Simulation summary

r2SCAN+rVV10 gives NbZrCAs [P-3m1, trigonal] (P-3m1-ordered, unlike-pair fraction 15%) (remark: doubtful: it includes the strain energy of another functional's geometry) a configurational energy relative to the ordered P-3m1 structure containing 10% unlike pairs of 25.31 meV/atom.